DFT results

- tetragonal Ba2Bi3La4N2 (I4/mmm, tetragonal): r2SCAN+rVV10 bulk modulus 52 GPa
- rhombohedral PSYZn (R-3m, rhombohedral): r2SCAN+rVV10 average volume per atom 21.8 Å³ per atom